Simulation summary

When K2OsCl5Br in I4mm is calculated with DFT (PBEsol), the magnetization M is 0.22 μ_B/atom.
We ran r2SCAN meta-GGA on Mg2Mn3AlTe8 in R-3m and found that its magnetization M is 0.86 μ_B/atom.
We ran optB88-vdW on tetragonal Fe₅Co₆Pt₂Cu in P4mm, #99 and found that its magnetization M is 1.73 μ_B/atom.
When rhombohedral LaCeH₆ in R-3m, #166 (+3% biaxial (11-20) strain at constant perpendicular cell length) is calculated with DFT (PBE), the magnetization M is 0.13 μ_B/atom.